DFT results

- W2Se3Te [P3m1], +3% biaxial strain in the (0001) plane: GW (G0W0 from PBEsol) theoretical E$_g$ (direct) 1.135 eV
- zinc-blende gallium nitride [F$\bar{4}$3m, #216], ε_[111] = +0.75%, uniaxial: HSE06 hybrid DFT theoretical E$_g$ (direct) 2.946 eV [observed: unstrained GaN (zincblende, F-43m): band gap = 3.3 eV (0 K)]